Compound	Space group	Case	Method	Remark	Result	observed
SrCu2Si2	I4/mmm	(102) surface	r2SCAN meta-GGA	-	vacuum work function 3.16 eV	-
triclinic Ag2CuPO4	P1	-	the study of doping limits (r²SCAN, against HSE06's band edges)	-	upper limit of the Fermi level under n-type doping, measured down from the CBM 0.60 eV	-
tetragonal Cu16Mg8FeSn7Te32	I-42m	-	r²SCAN+rVV10	-	density ρ 5.48 g cm⁻³; formation energy ΔEcp relative to the most competing phases 38 meV/atom; atomization energy per atom 3.31 eV/atom; DOS at the Fermi level 0.13 per eV per atom	-
monoclinic CsAuGeSe3	C2/m	-	r²SCAN+rVV10	-	formation energy per atom -0.65 eV/atom	-
Ca4Pd4Si3	C2/c	-	r2SCAN meta-GGA	-	net spin moment 0.00 Bohr magnetons per atom	-
Sr2PbO4-type dicadmium stannate	-	(010) slab	band alignment in G0W0 (on r²SCAN's bands)	-	G₀W₀ ionisation potential (IP) 7.30 eV; G0W0 electron affinity of the most stable surface 5.09 eV	-
Ba9Y2Si6O24	R-3	-	an optimally tuned hybrid with spin-orbit coupling	-	calculated energy band gap 7.62 eV	-
monoclinic ZnZrNb2O8	C2/c	-	HSE06 hybrid DFT	-	calculated lowest direct bandgap 4.99 eV	-
trigonal CaZn2P2	P-3m1	-	r2SCAN meta-GGA	-	degree of elongation of the equilibrium particle shape 1; flatness of the Wulff construction 1.065; proportion of the equilibrium particle surface occupied by the dominant facet type 82 %; weighted surface energy of the Wulff shape 0.56 J/m2; formation energy at a particle size of 5 nm -0.753 eV/atom; particle sphericity from the Wulff construction 0.84	-
trigonal Pt3Bi4Se2	P31m	-	r²SCAN+rVV10	-	shear elastic modulus 22 GPa; elastic modulus 58 GPa	-
tetragonal La2RhAl4Ge2	I4/mmm	-	r2SCAN meta-GGA	the magnetic order is undecided	largest atom-resolved magnetic moment 0.11 Bohr magnetons; volume magnetization μ0M 0.04 T; abs((N_↑ − N_↓)/(N_↑ + N_↓)) at EF 18 %	-
scheelite zirconium orthogermanate	-	-	HSE06 hybrid DFT	-	smallest HSE06 direct gap between the first and second conduction bands near the band edge (up to 5 eV) 0.42 eV	-
CdI2	I-42d	-	r²SCAN+rVV10	-	density ρ 5.00 g cm⁻³; formation energy ΔEcp relative to the most competing phases 32 meV/atom; atomization energy per atom 2.09 eV/atom	CdI2 (phase not stated): cohesive energy 126.4 kcal/mol, or 1.827 eV per atom (298 K); CdI2 (α (C6), P-3m1): density 5.67 g/cm³
orthorhombic Na2ZnS2	Ibam	-	r2SCAN meta-GGA	-	cell volume per atom 20.9 Å³ per atom	-
rhombohedral Sr3Sc4O9	R3	-	r2SCAN meta-GGA	-	position of the hole polaron level relative to the valence band edge 2.29 eV; EST(h⁺) 0.85 eV; depth of the self-trapped hole level on O 2.29 eV	-
orthorhombic ZrCoAs	Pnma	-	r2SCAN meta-GGA	the magnetic order is undecided	net spin moment 0.00 Bohr magnetons per atom	-
orthorhombic HfNb2Re	Immm	-	r2SCAN meta-GGA	-	density ρ 12.83 g cm⁻³; formation energy ΔEcp relative to the most competing phases 13 meV/atom; atomization energy per atom 6.93 eV/atom; DOS at the Fermi level 0.73 per eV per atom	-
wurtz-stannite Li2CdSnS4	-	-	r²SCAN+rVV10	-	conduction-band density of states effective mass 0.29 m₀; valence-band DOS effective mass 2.17 m₀; minimum CB to CB+1 separation ΔE_min around the CBM 0.51 eV; electron effective mass in the lightest direction 0.24 m₀; effective electron mass mn* in the direction of largest mass 0.35 m₀; energy of the lowest opposite-spin conduction state above the conduction band minimum 0.00 eV	-
Tl2(IO3)3	P-1	(100) surface	r2SCAN meta-GGA	-	surface energy σ 0.30 J/m2	-
trigonal CoAuSn2	P-3m1	(10-10) slab, without spin polarization	RPBE	-	vacuum work function 4.17 eV	-
ScMn6Ge6	P6/mmm	-	r2SCAN meta-GGA	-	degree of elongation of the equilibrium particle shape 1.14; flatness of the Wulff construction 1; weighted surface energy of the Wulff shape 1.495 J/m2; formation energy at a particle size of 5 nm -0.121 eV/atom	-
MgMo2O4	Fd-3m	neutral Mo vacancy	r²SCAN+U	-	net magnetic moment of the vacancy supercell relative to the pristine supercell 0.00 Bohr magnetons	-
tetragonal Ca5Pt3	I4/mcm	(211) slab	r²SCAN+rVV10	perhaps lowered by a distortion	surface energy σ 0.88 J/m2	-
monoclinic CsBSe3	P2_1/c	-	r2SCAN meta-GGA	-	CB to CB+1 separation ΔE at the CBM k-point 0.11 eV; smallest separation ΔE_min to the next band for near-edge hole states 0.07 eV; mh* along the lightest direction 1.39 m₀; hole effective mass in the heaviest direction 2.18 m₀; absolute VBM offset between spin channels 0.00 eV; splitting between the top two valence bands at the VBM 0.24 eV	-